{"compound": "oxidative addition reaction Mo(C6H6)(CO)2 + Si2H6 → Mo(C6H6)(SiH3)2(CO)2 in the gas phase", "method": "collision theory for hard spheres 5 Å across", "remark": "not checked against measurements; no saddle was found, and the real rate may be far lower; may be far slower at low pressure", "log10 of an upper limit on the rate constant (cm³ molecule⁻¹ s⁻¹) at 100 °C in the high-pressure limit": -9.5, "log10 of an upper limit on the rate constant (cm³ molecule⁻¹ s⁻¹) at 200 °C in the high-pressure limit": -9.4, "log10 of an upper limit on the rate constant (cm³ molecule⁻¹ s⁻¹) at 300 °C in the high-pressure limit": -9.4, "log10 of an upper limit on the rate constant (cm³ molecule⁻¹ s⁻¹) at 400 °C in the high-pressure limit": -9.4}
{"compound": "gas-phase insertion ScCp2Cl + SiF2 → Sc(SiClF2)Cp2", "method": "collision-limit rate theory on ωB97M-V//ωB97X-D3(BJ)", "remark": "this method missed its lab check on rates; no saddle was found, and the real rate may be far lower; may be far slower at low pressure; the bond is only partly broken in the product", "log10 of an upper limit on the rate constant (cm³ molecule⁻¹ s⁻¹) at 100 °C in the high-pressure limit": -9.5, "log10 of an upper limit on the rate constant (cm³ molecule⁻¹ s⁻¹) at 200 °C in the high-pressure limit": -9.5, "log10 of an upper limit on the rate constant (cm³ molecule⁻¹ s⁻¹) at 300 °C in the high-pressure limit": -9.4, "log10 of an upper limit on the rate constant (cm³ molecule⁻¹ s⁻¹) at 400 °C in the high-pressure limit": -9.5}
{"compound": "the gas-phase protolysis Hf(OH)2F2 + H2O → Hf(OH)3F + HF", "method": "collision-limit rate theory on r²SCAN-D4//ωB97X-D3(BJ)", "remark": "the same calculation in ωB97M-V missed its lab check on rates; no saddle was found, and the real rate may be far lower", "log10 of an upper limit on the rate constant (cm³ molecule⁻¹ s⁻¹) at 100 °C in the high-pressure limit": -16.8, "log10 of an upper limit on the rate constant (cm³ molecule⁻¹ s⁻¹) at 200 °C in the high-pressure limit": -15.1, "log10 of an upper limit on the rate constant (cm³ molecule⁻¹ s⁻¹) at 300 °C in the high-pressure limit": -14.0, "log10 of an upper limit on the rate constant (cm³ molecule⁻¹ s⁻¹) at 400 °C in the high-pressure limit": -13.2}
{"compound": "ligand redistribution InH(CH3)2(g) + BH3(g) → InH2(CH3)(g) + BH2CH3(g)", "method": "collision theory for hard spheres 5 Å across", "remark": "not checked against measurements; no saddle was found, and the real rate may be far lower", "log10 of an upper limit on the rate constant (cm³ molecule⁻¹ s⁻¹) at 100 °C in the high-pressure limit": -9.2, "log10 of an upper limit on the rate constant (cm³ molecule⁻¹ s⁻¹) at 200 °C in the high-pressure limit": -9.2, "log10 of an upper limit on the rate constant (cm³ molecule⁻¹ s⁻¹) at 300 °C in the high-pressure limit": -9.1, "log10 of an upper limit on the rate constant (cm³ molecule⁻¹ s⁻¹) at 400 °C in the high-pressure limit": -9.1}
{"compound": "ligand redistribution HfH2Cl2(g) + BH3(g) → HfH3Cl(g) + BH2Cl(g)", "method": "collision-limit rate theory on PBE0-D3(BJ)//ωB97X-D3(BJ)", "remark": "not checked against measurements; no saddle was found, and the real rate may be far lower; the pair may be trapped as a complex", "log10 of an upper limit on the rate constant (cm³ molecule⁻¹ s⁻¹) at 100 °C in the high-pressure limit": -25.3, "log10 of an upper limit on the rate constant (cm³ molecule⁻¹ s⁻¹) at 200 °C in the high-pressure limit": -21.8, "log10 of an upper limit on the rate constant (cm³ molecule⁻¹ s⁻¹) at 300 °C in the high-pressure limit": -19.4, "log10 of an upper limit on the rate constant (cm³ molecule⁻¹ s⁻¹) at 400 °C in the high-pressure limit": -17.8}
{"compound": "ligand redistribution Hf(CH3)3I(g) + Al(CH3)3(g) → Hf(CH3)4(g) + Al(CH3)2I(g)", "method": "collision-limit rate theory on ωB97M-V//ωB97X-D3(BJ)", "remark": "not checked against measurements; no saddle was found, and the real rate may be far lower", "log10 of an upper limit on the rate constant (cm³ molecule⁻¹ s⁻¹) at 100 °C in the high-pressure limit": -14.9, "log10 of an upper limit on the rate constant (cm³ molecule⁻¹ s⁻¹) at 200 °C in the high-pressure limit": -13.6, "log10 of an upper limit on the rate constant (cm³ molecule⁻¹ s⁻¹) at 300 °C in the high-pressure limit": -12.8, "log10 of an upper limit on the rate constant (cm³ molecule⁻¹ s⁻¹) at 400 °C in the high-pressure limit": -12.2}
{"compound": "bimolecular gas-phase insertion step SiHCl + HfI4 → Hf(SiHClI)I3", "method": "collision theory for hard spheres 5 Å across", "remark": "not checked against measurements; no saddle was found, and the real rate may be far lower; may be far slower at low pressure", "log10 of an upper limit on the rate constant (cm³ molecule⁻¹ s⁻¹) at 100 °C in the high-pressure limit": -9.5, "log10 of an upper limit on the rate constant (cm³ molecule⁻¹ s⁻¹) at 200 °C in the high-pressure limit": -9.5, "log10 of an upper limit on the rate constant (cm³ molecule⁻¹ s⁻¹) at 300 °C in the high-pressure limit": -9.4, "log10 of an upper limit on the rate constant (cm³ molecule⁻¹ s⁻¹) at 400 °C in the high-pressure limit": -9.4}
{"compound": "the gas-phase ligand exchange RuCl2(CO)3 + SiH3N(CH3)2 → Ru(N(CH3)2)Cl(CO)3 + SiH3Cl", "method": "collision-limit rate theory on r²SCAN-D4//ωB97X-D3(BJ)", "remark": "not checked against measurements; no saddle was found, and the real rate may be far lower; the pair may be trapped as a complex", "log10 of an upper limit on the rate constant (cm³ molecule⁻¹ s⁻¹) at 100 °C in the high-pressure limit": -9.6, "log10 of an upper limit on the rate constant (cm³ molecule⁻¹ s⁻¹) at 200 °C in the high-pressure limit": -9.7, "log10 of an upper limit on the rate constant (cm³ molecule⁻¹ s⁻¹) at 300 °C in the high-pressure limit": -9.7, "log10 of an upper limit on the rate constant (cm³ molecule⁻¹ s⁻¹) at 400 °C in the high-pressure limit": -9.8}
{"compound": "gas-phase protolytic ligand exchange between IrCl(CO)3 and (CH3)2NNH2 forming Ir(CH3N(CH3)NH)(CO)3 and HCl", "method": "collision-limit rate theory on PW6B95-D3(BJ)//ωB97X-D3(BJ)", "remark": "the same calculation in ωB97M-V missed its lab check on rates; no saddle was found, and the real rate may be far lower", "log10 of an upper limit on the rate constant (cm³ molecule⁻¹ s⁻¹) at 100 °C in the high-pressure limit": -21.7, "log10 of an upper limit on the rate constant (cm³ molecule⁻¹ s⁻¹) at 200 °C in the high-pressure limit": -19.5, "log10 of an upper limit on the rate constant (cm³ molecule⁻¹ s⁻¹) at 300 °C in the high-pressure limit": -18.0, "log10 of an upper limit on the rate constant (cm³ molecule⁻¹ s⁻¹) at 400 °C in the high-pressure limit": -16.9}
{"compound": "protolytic elimination of HCl from Rh(CH3O)Cl2 + CH3OH to form Rh(CH3O)2Cl in the gas phase", "method": "collision-limit rate theory on PW6B95-D3(BJ)//ωB97X-D3(BJ)", "remark": "the same calculation in ωB97M-V missed its lab check on rates; no saddle was found, and the real rate may be far lower", "log10 of an upper limit on the rate constant (cm³ molecule⁻¹ s⁻¹) at 100 °C in the high-pressure limit": -15.0, "log10 of an upper limit on the rate constant (cm³ molecule⁻¹ s⁻¹) at 200 °C in the high-pressure limit": -14.0, "log10 of an upper limit on the rate constant (cm³ molecule⁻¹ s⁻¹) at 300 °C in the high-pressure limit": -13.4, "log10 of an upper limit on the rate constant (cm³ molecule⁻¹ s⁻¹) at 400 °C in the high-pressure limit": -12.9}
{"compound": "ligand redistribution CoCl2(g) + Al(C2H5)3(g) → Co(C2H5)Cl(g) + Al(C2H5)2Cl(g)", "method": "collision-limit rate theory on ωB97M-V//ωB97X-D3(BJ)", "remark": "not checked against measurements; no saddle was found, and the real rate may be far lower; one step's saddle wasn't found in DFT; the pair may be trapped as a complex", "log10 of an upper limit on the rate constant (cm³ molecule⁻¹ s⁻¹) at 100 °C in the high-pressure limit": -9.6, "log10 of an upper limit on the rate constant (cm³ molecule⁻¹ s⁻¹) at 200 °C in the high-pressure limit": -9.5, "log10 of an upper limit on the rate constant (cm³ molecule⁻¹ s⁻¹) at 300 °C in the high-pressure limit": -9.5, "log10 of an upper limit on the rate constant (cm³ molecule⁻¹ s⁻¹) at 400 °C in the high-pressure limit": -9.4}
{"compound": "protolytic elimination of HCl from YCl3 + H2O2 to form Y(OOH)Cl2 in the gas phase", "method": "collision-limit rate theory on CCSD(T)//ωB97X-D3(BJ)", "remark": "the same calculation in ωB97M-V missed its lab check on rates; no saddle was found, and the real rate may be far lower", "log10 of an upper limit on the rate constant (cm³ molecule⁻¹ s⁻¹) at 100 °C in the high-pressure limit": -9.7, "log10 of an upper limit on the rate constant (cm³ molecule⁻¹ s⁻¹) at 200 °C in the high-pressure limit": -9.7, "log10 of an upper limit on the rate constant (cm³ molecule⁻¹ s⁻¹) at 300 °C in the high-pressure limit": -9.6, "log10 of an upper limit on the rate constant (cm³ molecule⁻¹ s⁻¹) at 400 °C in the high-pressure limit": -9.6}